Computed values

* amorphous Al2SiO5, one Kr atom, at one cell's bottleneck, in a ring of 3 Al, 3 Si and 6 O atoms, centred 2.19 Å from the nearest atom of the undisturbed glass, closest contact Kr to O 2.56 Å, at the transition state: r2SCAN+rVV10 (remark: a learned potential made the glass; bonds of the glass change) harmonic vibrational frequency of the guest's highest mode with the glass atoms frozen 220 cm-1, 2nd largest harmonic wavenumber of the guest species with the host immobilized 190 cm-1
* homogeneous gas-phase protolytic reaction between HfFI3 and HI producing HfI4 and HF: PW6B95-D3(BJ)//ωB97X-D3(BJ) (remark: the same calculation in ωB97M-V missed its lab check on transition metals' reaction enthalpies) ΔH_rxn at 298 K 31.3 kJ mol⁻¹
* ordered Sc0.125Al0.875N in Cm, No. 8, Pb incorporated on the Al sublattice, chemically ordered alloy, 2a site, 4 N neighbors, mean bond length 1.91 Å: DD-RSH-CAM (remark: spin-orbit coupling matters here, and is left out; this method missed its lab check) (0/+1) charge transition level above the VBM 3.72 eV, (0/+1) charge transition level below the CBM 2.28 eV, (-1/0) charge transition level above the VBM 3.97 eV, (-1/0) charge transition level below the CBM 2.03 eV
* wurtzite GaN, Be incorporated on the Ga sublattice paired with F incorporated on the N sublattice, charge +1, Cs symmetry, local vibrational mode: the 2nd highest of 5: DFT (r2SCAN) (remark: may lie within the host's longitudinal optical band) harmonic vibrational wavenumber 781 cm-1
* rhombohedral BaTiO3 in R3m, No. 160, Pb incorporated on the Ba sublattice: hybrid DFT (HSE06) (remark: spin-orbit coupling matters here, and is left out; the host's gap is unsure) (0/+2) charge transition level above the VBM 0.62 eV, (0/+2) charge transition level below the CBM 3.53 eV
* MgO in Fm-3m, Sc on Mg's site next to a vacancy of Mg, charge +2, spin 3/2, about C2v symmetry: PBEsol on HSE06 geometries sum of Mg atomic spin populations -0.04 electrons, sum of O atomic spin populations 3.04 electrons, sum of Sc atomic spin populations 0.00 electrons
* Pd2Si in P-62m, No. 189, Ti diffusion via vacancies, on the Pd sublattice, in a pair with one Pd vacancy: optB86b-vdW on r2SCAN geometries (remark: not checked against measurements; activation energies built on it missed their lab check) migration barrier within the (001) plane 1.51 eV, highest saddle-point energy for solute jumps, relative to the most stable solute–vacancy pair 1.51 eV
* gas-phase dissociative electron ionization SiF3(hmds) + e⁻ → SiF3⁺ + hmds + 2 e⁻, hmds: bis(trimethylsilyl)amido: r2SCAN-D4//ωB97X-D3(BJ) (remark: not checked against measurements) reaction threshold energy from thermochemistry at 0 K 14.27 eV
* ZrSi2 in Cmcm, No. 63, freestanding 1.83-nm-thick (001)-oriented thin film, 10-layer slab at 300 K, current in the [1-10] direction: DFT (r2SCAN) (remark: not checked against measurements) ballistic conductance per unit width at E − E_F = -0.2 eV 6.15 G₀/nm, ballistic conductance per unit width at E − E_F = -0.1 eV 5.67 G₀/nm, ballistic conductance per unit width at E − E_F = +0.1 eV 2.71 G₀/nm, ballistic conductance per unit width at E − E_F = +0.2 eV 1.83 G₀/nm
* interstitial Ta in organosilicate glass (SiCOH) with a CH3/Si ratio of 2/3, lowest-energy site per supercell, averaged over supercells: DFT (r2SCAN) (remark: not checked against measurements; the glass is a bond-switching model) (+1/+2) charge transition level above the VBM 1.49 eV, (0/+1) charge transition level above the VBM 3.39 eV
* an extra W atom in borosilicate glass with four B to 15 Si, charge +2, Fermi level at mid-gap, mean over cells' lowest sites: PBEsol on r2SCAN geometries (remark: not checked against measurements; the glass is a bond-switching model) solution energy relative to bulk W 8.14 eV, solution energy relative to an isolated W atom -1.01 eV
* HfZrO4 in Pc, Au on Hf's site, net spin 0 μB at charge -1 and 1 μB at charge -2: DFT (r2SCAN) (remark: this method missed its lab check) (-2/-1) charge transition level above the VBM 2.31 eV, (-2/-1) charge transition level below the CBM 2.16 eV
* gaseous WO2Et2, name: diethyldioxotungsten: binary-encounter-Bethe (BEB) theory on G0W0 levels//ωB97X-D3(BJ) (remark: not checked against measurements) total electron-impact ionization cross section at 100 eV 19.3 Å², total electron-impact ionization cross section at 200 eV 15.7 Å², total electron-impact ionization cross section at 500 eV 9.36 Å², total electron-impact ionization cross section at 1000 eV 5.71 Å²
* Hf0.5Zr0.5O2 (Pca2₁) doped with Ce at 12.5% of the cation sublattice, ε_xx = ε_yy = 0% referred to the polar phase's (111) plane, this phase's own lowest-energy orientation, one SQS realization, Hf14Zr14Ce4O64: DFT (LDA) (remark: not checked against measurements) smallest pseudocubic lattice constant 5.057 Å, intermediate pseudo-cubic cell parameter 5.082 Å, largest pseudocubic lattice parameter 5.224 Å
* monoclinic Ga2O3, Fe incorporated on the Ga sublattice paired with Li incorporated on the Ga sublattice, most stable geometry for each charge state: hybrid DFT (HSE06) (remark: the supercell may bias an open shell's anisotropy; not checked against measurements) lowest eigenvalue of the elastic dipole tensor in charge state 0 (positive for lattice expansion) -2.3 eV, second-largest principal component of the elastic dipole tensor for charge state 0 (positive if the defect expands the lattice) 0.6 eV, highest principal component of the elastic dipole tensor, P_max (charge state 0, positive for expansion of the host) 1.9 eV
* surface-fluorinated monoclinic HfO2(001) bearing 7.6 bridging fluorine atoms per square nanometer, C atom (bonded to 2 O and C) of intact adsorbed acetic acid, adsorbate coverage of 0.95 per nm²: PBEsol ΔSCF on r2SCAN+rVV10 geometries (remark: not checked against measurements; one of several forms of this termination; the surface is metastable, as it has a lower form; less sure, as electrons probably drifted into a level that the hole pulls down) C 1s core-level shift (CLS) from the line of C with bonds to 2 O and to C in gas-phase AcOH -0.10 eV